Calculated properties

CoRhGa2 (Fm-3m) | PBEsol | average volume per atom 12.5 Å³ per atom
AgAl(NH3)F4 (P21) | r2SCAN+rVV10 | average volume per atom 9.6 Å³ per atom
V9Hg2B16 (R-3m) | r2SCAN | average volume per atom 8.9 Å³ per atom
Na4BC11(BH4)2 (C2) | r2SCAN+rVV10 | average volume per atom 9.6 Å³ per atom